Calculated properties

HSE06+D3(BJ) run on Ti2Sn3SSe9 [#1], V_Sn^{×} defect (site 2 of 3), 30-atom simulation cell, with respect to the elemental phases (remark: doubtful: it includes the strain energy of another functional's geometry) finished: formation enthalpy = 3.7 eV
HSE06 run on ThCr2Si2-type SrCo2Si2, V_Si^{×} defect, 25-atom simulation cell, with respect to the elemental phases (remark: doubtful: it includes the strain energy of another functional's geometry) finished: formation enthalpy = 3.6 eV
r2SCAN-L run on MgRuAs [#62], V_Ru^{×} defect, 24-atom simulation cell, with respect to the elemental phases (remark: doubtful: it includes the strain energy of another functional's geometry) finished: formation enthalpy = 0.5 eV
MS0 run on InGeGaTe3 [#156], Te_i^{×} defect, 24-atom simulation cell, with respect to the elemental phases (remark: doubtful: it includes the strain energy of another functional's geometry) finished: formation enthalpy = 2.6 eV
PET-OMAD-S (machine-learned potential) run on MgLaSn [#194], Mg_Sn^{×} defect, 36-atom simulation cell, with respect to the elemental phases (remark: doubtful: it relaxed to a cell whose proportions differ from the given one's by over 8%) finished: formation enthalpy = 1.4 eV
LDA run on Mo4S2Se5Te [#156], S_Se^{×} defect (site 2 of 5), 36-atom simulation cell, with respect to the elemental phases (remark: doubtful: it includes the strain energy of another functional's geometry) finished: formation enthalpy = -0.6 eV
rSCAN run on PbSn4Te5 [#12], Pb_i^{×} defect, 30-atom simulation cell, with respect to the elemental phases (remark: doubtful: it includes the strain energy of another functional's geometry) finished: formation enthalpy = 1.9 eV
PET-OMat-S (machine-learned potential) run on SrIn6Ga2 [#123], C_i^{×} defect, 36-atom simulation cell, with respect to the elemental phases (remark: doubtful: it relaxed to a cell whose proportions differ from the given one's by over 8%) finished: formation enthalpy = 2.5 eV
PET-MAD-S 1.6 (machine-learned potential) run on Mg3Ga [R-3m], neutral Mg vacancy (site 1 of 2), 32-atom cell, Mg-rich finished: formation enthalpy = 0.5 eV
AM05 run on AuInCr4S8 [#216], V_S^{×} defect (next to 3 Cr and 1 In), 28-atom simulation cell, with respect to the elemental phases (remark: doubtful: it includes the strain energy of another functional's geometry) finished: formation enthalpy = 2.6 eV
AM05 run on Mg2YSnN [P4/mmm], neutral Sn-on-Y antisite, 30-atom cell, from the pure elements (remark: doubtful: it includes the strain energy of another functional's geometry) finished: formation enthalpy = 3.8 eV
PET-OMat-S (machine-learned potential) run on MnAu2Ga [Pmmm], neutral Au vacancy (site 2 of 2), 32-atom cell, from the pure elements finished: formation enthalpy = 0.5 eV
N12 run on SnPtS3Se [Cm], neutral S-on-Se antisite, 36-atom cell, from the pure elements (remark: doubtful: it includes the strain energy of another functional's geometry) finished: formation enthalpy = -0.1 eV
r2SCAN run on Hf6Fe5Ni [Immm], neutral Hf-on-Fe antisite (site 2 of 3), 24-atom cell, from the pure elements finished: formation enthalpy = 2.7 eV
PET-OMat-S (machine-learned potential) run on SrPtH4 [#71], V_H^{×} defect, 36-atom simulation cell, with respect to the elemental phases finished: formation enthalpy = 1.2 eV
AM05 run on HfTiGe2O8 [Imm2], neutral Ge vacancy (site 1 of 2), 24-atom cell, from the pure elements (remark: doubtful: it includes the strain energy of another functional's geometry) finished: formation enthalpy = 10.3 eV